DFT results

rev-vdW-DF2 run on HfH(NH2)* → Hf(NH2)* + H* on Hf/N-terminated HfN(100) finished: hafnium-hydrogen distance in the activated complex (bond being broken) = 3.42 angstrom, imaginary frequency of the transition state (magnitude, rigid slab) = 305 cm-1, net atomic Bader charges summed over the adsorbate in the transition state = -0.46 e, ZPE correction to Ea,fwd = -0.06 eV